Computed values

crystal, symmetry, case, theory, remark, result
SrGe3Te4, "Pm, no. 6", -, rVV10, -, volume per atom 31.5 Å³/atom
Ti2MoRh, "Fm-3m, no. 225", -, PBEsol, -, volume per atom 14.7 Å³/atom
Ba3Cu6SiGe2, "C2/m, no. 12", (001) in-plane biaxial strain of +1.5%, SevenNet-0 (machine-learned potential), -, "strain energy per atom 3.639 meV atom⁻¹; average in-plane normal stress (+ tensile, − compressive) 1.720 GPa"
ZnTl3AsSe4, "P1, no. 1", (001) in-plane biaxial strain of +0.5%, r2SCAN, -, calculated direct band gap 0.362 eV
CsCl-type RhIn, "Pm-3m, no. 221", (110) in-plane biaxial strain of -0.5%, r2SCAN, -, density ρ 10.99 g/cm3; mean nearest-neighbour distance 2.765 Å; distance from rhodium to the closest atom in its first coordination shell 2.765 Å; longest Rh–neighbour distance in the first coordination sphere 2.785 Å; ε_zz (z normal to the (110) plane) 0.553 %
Ru6Pt6CuNi3, "Fmm2, no. 42", -, SevenNet-l3i5 (machine-learned potential), without LO-TO splitting, top zone-centre optical mode 238 cm-1
chromium diantimonide, "Pnn2, no. 34", "+2% strain along [100], no Poisson relaxation", PBEsol, -, mean nearest-neighbour distance 2.675 Å; distance from chromium to the closest atom in its first coordination shell 2.675 Å; longest Cr–neighbour distance in the first coordination sphere 2.708 Å
TiHf2VO8, "C222, no. 21", lattice fixed to that of TiHf2NbO8, HSE06, doubtful, calculated band gap E_g 1.85 eV